DFT results

| Crystal | Symmetry | Case | Theory | RPA H$_{2}$ release energy [eV per molecule] |
|---|---|---|---|---|
| Na$_{3}$(BH$_{4}$)$_{2}$ | R$\bar{3}$m, #166 | - | the RPA on a reaction (on r2SCAN's orbitals) | 0.54 |
| K2BH4 | P21/m | - | the RPA on a reaction (on r2SCAN's orbitals) | 1.05 |
| γ-titanium monohydride | P4$_{2}$/mmc, #131 | - | the RPA on a reaction (on r2SCAN's orbitals) | 1.42 |
| SrNiH6 | R-3m | reaction: release_H2 | the RPA on a reaction (on r2SCAN's orbitals) | -0.93 |
| Ca$_{2}$RuH$_{6}$ | Fm$\bar{3}$m, #225 | - | the RPA on a reaction (on r2SCAN's orbitals) | 1.87 |
| Na$_{2}$PdH$_{4}$ | I4/mmm, #139 | - | the RPA on a reaction (on r2SCAN's orbitals) | 0.49 |